Computed values

Compound	Symmetry	Case	Theory	Remark	Substitutional energy [eV]
Ba3PtAs4	C2/m	Pd substituting for Pt, 1 in 5	PET-OMat-S (machine-learned potential)	-	0.18
ordered Mg0.375Cd0.25Zn0.375S	Pm	Ga-for-Mg substitution (Ga_{Mg}) (site 3 of 3), site fraction 1/6	PBEsol	-	2.61
2H-MoTe2	-	Y-for-Mo substitution (Y_{Mo}), site fraction 1/8	MS1	doubtful: it includes the strain energy of another functional's geometry	-0.05
CRhTa2	R-3m	vanadium-for-Ta substitution, site fraction 1/14	HSE06	-	0.31
ordered InP0.125As0.875	Cm	Se-for-As substitution (Se_{As}) (site 4 of 7), site fraction 1/21	r2SCAN+D3(BJ)-ATM	doubtful	0.01
K2H2AlOF5	Cmcm	In substituting for Al, 1 in 4	LDA	doubtful: it includes the strain energy of another functional's geometry	5.09
Ru3Sn7	Im-3m	Cu substituting for Sn (7-fold site), 1 in 28	optB88-vdW	doubtful: it includes the strain energy of another functional's geometry	1.77
Al2CaTe4	Cccm	Ge-for-Al substitution (Ge_{Al}), site fraction 1/12	HSE06	-	1.92
ordered Ge0.7Si0.3	I-4m2	Ga-for-Ge substitution (Ga_{Ge}) (site 3 of 4), site fraction 1/21	optB88-vdW	doubtful: it includes the strain energy of another functional's geometry	0.22
zinc-blende InSb	F-43m	Ta substituting for In, 1 in 16	r2SCAN	doubtful	2.48
BaPt2P	I41/amd	S substituting for P, 1 in 8	r2SCAN	-	-0.18
Sn2S3Te	Pm	Ge substituting for Sn (site 2 of 4), 1 in 8	r2SCAN+rVV10	-	1.10
Cu2Rb2S4Ti	P42/mcm	Hf-for-Ti substitution (Hf_{Ti}), site fraction 1/4	r2SCAN+rVV10	-	0.06
FrAt	Pm-3m	I substituting for At, 1 in 16	mBEEF	-	-0.06
InS3Si	P-31m	Al-for-Si substitution (Al_{Si}), site fraction 1/6	PET-OMat-S+D3(BJ) (machine-learned potential)	-	0.25
Ir3Ru3W2	P-6m2	Ta-for-W substitution (Ta_{W}) (site 1 of 2), site fraction 1/6	AM05	doubtful: it includes the strain energy of another functional's geometry	-0.66
CoPTa4	I422	As-for-P substitution (As_{P}), site fraction 1/4	r2SCAN+SOC	-	1.17
CaRhGe2	C2/m	Cu substituting for Rh, 1 in 8	HSE06	-	1.31
FK3O4Se	I4/mcm	Cl-for-F substitution (Cl_{F}), site fraction 1/4	r2SCAN	-	1.71
Chevrel-phase Mo3Se4	-	Te-for-Se substitution (Te_{Se}) (3-fold site), site fraction 1/16	LDA	doubtful: it includes the strain energy of another functional's geometry	0.53
GeS2Sc4	P21/m	Pb-for-Ge substitution (Pb_{Ge}), site fraction 1/4	LDA	doubtful: it includes the strain energy of another functional's geometry	0.99
ordered Hf0.5Zr0.5SnSe4	P3m1	P-for-Se substitution (P_{Se}) (site 7 of 8), site fraction 1/32	rVV10	-	1.72
Cu2In2S5Zn	P1	Tl-for-In substitution (Tl_{In}) (site 1 of 2), site fraction 1/8	AM05	doubtful: it includes the strain energy of another functional's geometry	1.07
ordered Bi2S0.5Te2.5	P1	Ge-for-Bi substitution (Ge_{Bi}) (site 4 of 4), site fraction 1/12	LDA	doubtful: it includes the strain energy of another functional's geometry	0.53